formula & symmetry & method & ΔE$_f$ [eV/atom] \\
\hline
ordered Ta$_{0.5}$Nb$_{0.5}$Se$_4$ & P422, No. 89 & r2SCAN & -0.6 \\